cubic Ni2LiSi in Fm-3m; r2SCAN-L; density of states within about 0.2 eV of the Fermi level: 0.597 states/eV per atom; mean Fermi velocity: 4.942 10⁵ m/s